{"formula": "NiPt8Al2", "sg": "C2/m", "xc": "DFT (r2SCAN)", "formation enthalpy [eV atom⁻¹]": -0.49}
{"formula": "Sr2NbN3", "sg": "C2/c", "xc": "DFT (r2SCAN)", "Nb 4d electron count per atom (filled states)": 3.3, "occupied Nb 4d band center relative to the valence band maximum [eV]": -2.71, "N 2p electron count per atom (filled states)": 4.4, "occupied N 2p band center relative to the valence band maximum [eV]": -1.59}
{"formula": "Cr2CaBa2O6", "sg": "I4/mmm", "xc": "r2SCAN+U", "Ba 5p electron count per atom (filled states)": 5.8, "occupied Ba 5p band center relative to the valence band maximum [eV]": -11.76, "Cr 3d electron count per atom (filled states)": 4.2, "occupied Cr 3d band center relative to the valence band maximum [eV]": -2.53, "O 2p electron count per atom (filled states)": 5.2, "occupied O 2p band center relative to the valence band maximum [eV]": -3.07}
{"formula": "Ru5Hf2B2As", "sg": "P4/mbm", "case": "Mössbauer hyperfine parameters of 99Ru", "xc": "DFT (r2SCAN)", "mean isomer shift δ with respect to metallic ruthenium [mm/s]": -0.31}
{"formula": "Al4Ga2Ag5", "sg": "C2/m", "xc": "DFT (r2SCAN)", "Ag 4d partial density of states at the Fermi level per eV per Ag atom": 0.048, "Ga 4s partial density of states at the Fermi level per eV per Ga atom": 0.11, "Ga 4p partial density of states at the Fermi level per eV per Ga atom": 0.37, "Al 3p partial density of states at the Fermi level per eV per Al atom": 0.24}
{"formula": "Zn2Ag5Ca5", "sg": "C2/m", "xc": "DFT (r2SCAN)", "ρλ along the worst axis [×10⁻¹⁶ Ω m²]": 24.6}
{"formula": "Ba2CO3F2", "sg": "Pbcn", "xc": "hybrid DFT (HSE06)", "calculated band gap Eg [eV]": 6.85}
{"formula": "Pd4MgLa", "sg": "F-43m", "xc": "DFT (r2SCAN)", "σ_abs/V for a small spherical nanoparticle in water at λ = 400–700 nm [μm²/μm³]": 19, "σ_abs/V for a small spherical nanoparticle in water at λ = 700–1350 nm [μm²/μm³]": 5.1}